{"compound": "C-doped a-Ti0.62(Si,Ge)0.38/Si0.5Ge0.5 contact sample 1 (dopant on Si site 1, plane 4, coordination: 2 Ge + 2 Si)", "method": "r²SCAN (VASP, relaxed)", "bulk-to-site segregation energy [eV]": 0.06, "change in electron Schottky barrier height [eV]": -0.024, "volume expansion caused by the dopant [Å3]": -15.6}
{"compound": "a-Ti0.50(Si,Ge)0.50/Si0.5Ge0.5 contact sample no. 3 with Ga_Ge at film site no. 13 (8 Ti + 1 Si coordination)", "method": "HSE06 + spin-orbit coupling", "bulk-to-site segregation energy [eV]": -0.31, "change in electron Schottky barrier height [eV]": -0.01}
{"compound": "substitutional P on Si site 1 (1 Ni and 3 Si neighbors) in the film of the amorphous Ni0.50Si0.50/Si contact (sample 3)", "method": "r²SCAN (our DFT code, on VASP's structure, k points: 4)", "bulk-to-site segregation energy [eV]": -0.92, "change in electron Schottky barrier height [eV]": -0.076}
{"compound": "substitutional P on Si site 3 (3 Y and 3 Si neighbors) in the film of the amorphous Y0.33Si0.67/Si contact (sample 4)", "method": "r²SCAN (VASP, relaxed, k points: 4)", "bulk-to-site segregation energy [eV]": -1.11, "change in electron Schottky barrier height [eV]": 0.071, "volume expansion caused by the dopant [Å3]": 2.04}
{"compound": "Sn-on-Si defect in atomic layer 5 (site 1, next to 4 Si atoms) of the Si/amorphous Mo0.33Si0.67 junction, sample 2", "method": "HSE06 + spin-orbit coupling", "bulk-to-site segregation energy [eV]": 0.11, "change in electron Schottky barrier height [eV]": -0.016}
{"compound": "P-doped a-Ti0.50(Si,Ge)0.50/Si0.5Ge0.5 contact sample 15 (dopant on Si site 1, plane 1, coordination: 3 Ge + 1 Si)", "method": "r²SCAN (our DFT code, unrelaxed)", "bulk-to-site segregation energy [eV]": -0.69, "change in electron Schottky barrier height [eV]": -0.540}
{"compound": "S dopant occupying Si site 1 in the amorphous Ti0.50Si0.50 contact film on Si (wide sample 9, neighboring atoms: 2 Ti and 2 Si)", "method": "HSE06 (VASP, unrelaxed)", "bulk-to-site segregation energy [eV]": -1.75, "change in electron Schottky barrier height [eV]": -0.101}
{"compound": "As-on-Si defect in atomic layer 4 (site 1, next to 4 Si atoms) of the Si/amorphous Ti0.33Si0.67 junction, sample 3", "method": "HSE06 + spin-orbit coupling", "bulk-to-site segregation energy [eV]": -0.53, "change in electron Schottky barrier height [eV]": -1.063}
{"compound": "phosphorus dopant replacing silicon at site 7 of atomic plane 4 (coordinated by 4 Si) at the interface between silicon and amorphous Ti0.50Si0.50, wide sample 5", "method": "HSE06 (our DFT code, unrelaxed)", "bulk-to-site segregation energy [eV]": -0.45, "change in electron Schottky barrier height [eV]": -0.576}
{"compound": "P-on-Si defect in atomic layer 2 (site 1, next to 4 Si atoms) of the Si/amorphous Co0.50Si0.50 junction, sample 2", "method": "HSE06 + spin-orbit coupling", "bulk-to-site segregation energy [eV]": -1.01, "change in electron Schottky barrier height [eV]": -0.430}
{"compound": "a-Ti0.62(Si,Ge)0.38/Si0.5Ge0.5 contact sample no. 4 with S_Ge at film site no. 6 (7 Ti + 2 Si coordination)", "method": "HSE06 (VASP, unrelaxed, k points: 2, spin: True)", "bulk-to-site segregation energy [eV]": -2.54, "change in electron Schottky barrier height [eV]": -0.026}
{"compound": "Se dopant occupying Si site 1 in the amorphous Ti0.50Si0.50 contact film on Si (wide sample 4, neighboring atoms: 2 Ti and 4 Si)", "method": "r²SCAN (our DFT code, on VASP's structure)", "bulk-to-site segregation energy [eV]": -2.67, "change in electron Schottky barrier height [eV]": 0.118}